Computed values

HfSe6Zr2 (space group C2/m, #12), +0.8% uniaxial strain along [100] | rev-vdW-DF2 (remark: doubtful: the gap is so narrow that the bands may be crossed or inverted) | calculated smallest direct gap 0.402 eV
Hf2S3Se3V (space group P3m1, #156) | PBEsol | calculated band gap 0.00 eV
InGaSbCl (space group P3m1) | rev-vdW-DF2 | formation energy -0.27 eV/atom
AgF4Sb (space group R-3m, #166) | SevenNet-0 (machine-learned potential) | volume 15.7 Å³/atom
As2Ba3La (space group Immm, #71) | r2SCAN | density of states within about 0.2 eV of the Fermi level 0.759 states/eV per atom
Sr2CoMoO6 (space group Fm-3m), at 4.5 GPa | PBE | calculated band gap 0.00 eV
Pb2OS (space group P-4m2) | rev-vdW-DF2 | lattice constant a 4.700 Å | lattice constant c 4.117 Å | density 8.445 g/cm³ | mean distance to the nearest neighbour 2.651 Å
ordered Sn0.5Ge0.5N (space group I-42d, #122), at 16 GPa | PBE | volume 13.1 Å³/atom
ScGaAl2N4 (space group P4/mmm) | AM05 | electron effective mass 0.21 m_e
AuO6Ti2Y (space group Pmn21, #31) | HSE06 | calculated band gap 2.61 eV
InN (indium nitride) (space group F-43m, #216), -2.4% biaxial strain in the (001) plane | PBE+D3(BJ) | energy relative to the unstrained cell 7.791 meV/atom | mean in-plane stress, positive in tension -3.381 GPa
Mn3V2P4 (space group P63/mmc) | PBE | lattice constant a 7.535 Å | lattice constant c 5.164 Å